DFT results

formula, space group, system, functional, remark, activation energy of diffusion at a fixed vacancy concentration [eV]
zirconium disilicide, Cmcm, "vacancy-assisted Be migration, Si-site substitution with a V_Si partner, c < a < b setting", optB86b-vdW on r²SCAN geometries, the same calculation in r2SCAN missed its lab check, 1.49